ZnCdO2 (Cm) / PBE / V/N: 14.6 Å^3/atom